Calculated properties

crystal; case; method; remark; shortest Ta–F bond length [Å]; largest bonded Ta–F distance [Å]; d(Ta–O_surf) [Å]; perpendicular height above the outermost heavy atom of the adsorbate-free substrate [Å]
α-cristobalite SiO2(101) with 2.4 OSiMe3 and 2.4 OH per nm²; Ta atom (bonded to 5 F, and to O of the surface) of intact adsorbed TaF5, coverage 0.61 per nm²; r2SCAN+rVV10; one of several forms of this termination; 1.85; 1.90; 2.22; -1.4